Simulation summary

According to N12, a Ge dopant on a Ga site (Ge_{Ga}) in BaSbGaS₄ in P2₁/m, No. 11 (1-in-4 replacement) has a calculated widest band gap in the vicinity of the Fermi level of 1.601 eV and a calculated HOMO-LUMO energy gap ΔE_HL of 0.000 eV.
At the PBEsol level, Co substituting for Ag (site 1 of 3) in Y3Ag4InS8 in C2/m (1 in 8) (remark: doubtful) shows a net spin magnetic moment per cell of 2.004 Bohr magnetons.
According to mBEEF, La₄InGa₂(10-11) surface in R-3m, No. 166 (8.9 Å thick) has a calculated energy gap of 0.0 eV.
According to r2SCAN, a Br dopant on a Ru site (Br_{Ru}) in Ba₂LaRuO₆ in P-1, No. 2 (1-in-4 replacement) (remark: not the ground state) has a cell length a of 6.039 Å, a cell parameter along the b axis of 6.037 Å, a c of 6.075 Å, an average distance from the dopant site to its 6 nearest neighbors of 2.003 Å and an atomic volume change ΔΩ/Ω_0 of 0.541 %.
According to PBEsol, SrIr₂In₂(100) surface in P4/nmm, No. 129 (6.7 Å thick) has a surface energy σ of 1.1 J/m^2.
At the PBEsol level, MgYAuAg(110) surface in F-43m, No. 216 (9.7 Å thick) shows a surface energy σ of 1.1 J/m^2.
At the WC level, a neutral La vacancy in MgLa2GeO6 in R-3 (30-atom cell) shows a net spin magnetic moment per cell of 3 Bohr magnetons and a maximum site-projected spin moment of 0.593 Bohr magnetons.
According to r2SCAN, Co₃AgCu₂ in Pm, No. 6 has a longitudinal sound speed in the polycrystalline material of 4.829 km/s, a S-wave velocity of the polycrystalline material of 2.171 km/s and a θ_D^el of 316.6 K.
According to r2SCAN, the (010) surface of MnTiVS4 in Cm (8.1 Å film) (remark: doubtful) has an IP of 5.1 eV.
At the PBEsol level, Sc₅Co₄Ga(110) surface in P4/mmm, No. 123 (6.6 Å thick) shows a calculated energy gap of 0.0 eV.
At the LDA level, a sheet of RhTeBr in P3m1, No. 156 (thickness of 2 layers) (remark: doubtful) shows an E_vac − E_CBM of 4.1 eV.
According to SG4, a Mo dopant on a Zr site (Mo_{Zr}) (site 1 of 3) in HfZr₅N₆ in P-6m2, No. 187 (1-in-20 replacement) has an electronic density of states near the Fermi level (within about 0.4 eV) of 0.278 states/eV per atom.
According to PET-OMAD-S (machine-learned potential), Pd6BBi2 in Fm-3m has an incompressibility of 136 GPa.
At the PBEsol level, a neutral vacancy on the Cu sublattice (V_{Cu}) in CaCuBi in Pnma, No. 62 (supercell size: 24 atoms) (remark: doubtful: the result may have an error that comes from the set-up or the analysis) shows an average nearest-neighbor outward relaxation at the defect site of -0.074 Å.
At the LDA level, a (11-20) film of Li₂TlAsI₆ (thickness ≈ 11 Å, indices referred to the ordered cell, Br substituted for the outermost I) (remark: doubtful: a label or description may not fit the structure that was computed) shows an IP of 6.4 eV.
According to PBEsol+SOC, a P dopant on a S site (P_{S}) (5-fold site) in RbAlS₂ in Ama2, No. 40 (1-in-16 replacement) has a net spin magnetic moment per cell of 1.006 Bohr magnetons, a maximum site-projected spin moment of 0.304 Bohr magnetons and a largest magnitude of the atomic orbital moment μ_L of 0.003 Bohr magnetons.